{"formula": "an O vacancy with added 2 H near the interface of amorphous SiO2 on β-Ga2O3(-201)", "case": "1.0 Å into the β-Ga2O3 from interface 1", "xc": "HSE06", "remark": "one site in one model; a metastable level; the passivant doesn't stay bonded at the defect; the defect moves or rebonds away from this site; a nearby site is lower; a lower state of another sort isn't counted; includes a wider rearrangement of the stack; its depth differs with its charge; this method missed its lab check", "ε(+4/+3) above the β-Ga2O3 valence band maximum [eV]": 2.37}